Calculations on Cu2InGaO4 (C2/m) (-1% uniaxial strain along [001]) with r2SCAN yield a volume of 12.2 Å³ per atom.
With HSE06, we obtain for the sodium lithium bismuth sulfide NaLi2Bi3S6 (C2/m, No. 12) (ε_biax = +3% in the (010) plane) a theoretical smallest direct gap of 2.170 eV.
With PBEsol, we obtain for an isolated sheet of BiSbSeTe2 (uniaxial ε = -3% along the shortest lattice translation) a lattice constant a of 4.083 Å, a lattice constant b of 7.358 Å, a mean distance to the nearest neighbour of 2.966 Å, a height between the outermost atoms of 7.217 Å, a shortest distance from Bi to its first shell of neighbours of 3.024 Å and a longest distance from Bi to its first shell of neighbours of 3.059 Å.
Calculations on Si6Ge5Sn (P3m1) (+2% uniaxial strain along [0001]) with PET-OMat-S (machine-learned potential) yield a volume of 23.2 Å³ per atom.